{"compound": "Ge(100)-(2×1):H with H–Ge–Ge–H dimers", "system": "surface Ge atom (bonded to 3 Ge, and to C of the adsorbate; level with the adsorbate-free surface's top heavy atom) beside the adsorbed product of the step Ge-H* + ZnEt2 → Ge-Et* + ZnHEt, coverage 0.78 per nm²", "method": "r2SCAN+rVV10", "remark": "the product may have lower forms", "smallest bonded Ge–Ge distance [Å]": 2.45, "maximum bond distance r_max(Ge–Ge) [Å]": 2.49, "Ge(surface)-C(adsorbate) bond distance [Å]": 1.97}